First-principles data

RhGaSb (F-43m); DFT-r2SCAN (remark: metallic, and in good metals electrons carry most of the heat); bulk over shear modulus 4.92; longitudinal sound speed 4.31 km/s; transverse sound speed 1.72 km/s; mean sound speed 1.95 km/s; Debye temperature 217 K; minimum lattice thermal conductivity 0.60 W/(m K)
Cr2CoP3 (Pm); DFT-r2SCAN (remark: metallic, and in good metals electrons carry most of the heat); bulk over shear modulus 1.12; longitudinal sound speed 6.94 km/s; transverse sound speed 4.43 km/s; mean sound speed 4.87 km/s; Debye temperature 627 K; minimum lattice thermal conductivity 1.6 W/(m K)